Calculated properties

| crystal | symmetry | case | method | remark | ²⁹Si Fermi contact term [MHz] | axial component b of the ²⁹Si hyperfine tensor (A∥ = a + 2b) [MHz] |
|---|---|---|---|---|---|---|
| 4H-SiC | No. 186 | Pt substitutional on Si, 4H polytype, charge 0, spin 1, on the hexagonal site of Si, about Cs symmetry, nucleus: Si with 4 C at 1.85 to 1.89 Å, 3.13 Å from the atom with the most spin, mean of 2 alike | PBEsol on HSE06 geometries | the ground state is unsure; the isotropic part lacks core polarization | -10.9 | -0.67 |
| diamond cubic Si | Fd-3m | Pt on Si's site next to interstitial Li, charge 0, spin 1/2, about C1 symmetry, nucleus: Si with 4 Si at 2.35 to 2.36 Å, 5.96 Å from the atom with the most spin, mean of 2 alike | HSE | the ground state is unsure; the isotropic part lacks core polarization | -25.3 | -4.00 |